HISS gives tetragonal InGaAsP (P4̄m2, tetragonal) a calculated smallest direct gap of 1.670 eV.